Calculated properties

orthorhombic Y3Sc2InN6 [Cmmm, no. 65], (010) surface, 14.2 Å slab
functional: r2SCAN
calculated smallest direct gap: 0.722 eV

orthorhombic WMoSSe3 [Pmc2_1, no. 26], two-dimensional crystal, 1 ML
functional: LDA
calculated smallest direct gap: 1.661 eV

monoclinic Ca5ZnO6 [C2/m, no. 12], (010) surface, 14.9 Å slab
functional: HSE06
calculated smallest direct gap: 3.106 eV

monoclinic PdTeO3 [P2_1/m, no. 11], two-dimensional crystal, 1 ML
functional: HSE06
calculated smallest direct gap: 3.110 eV
hole mass (harmonic mean over directions): 1.551 m_e